Calculations on HfSiC2 [P-4m2] with LAK (remark: doubtful: the gap is so narrow that the bands may be inverted) yield an electron effective mass of 0.40 electron masses.
Calculations on Ca2SnGeF8 [P4mm] with rVV10 yield an electron effective mass of 0.72 electron masses.